Simulation summary

HSE06@PBE run on Bi2Te3, 2D slab, bilayer, 0° twist, Te atop Te finished: calculated bandgap = 1.21 eV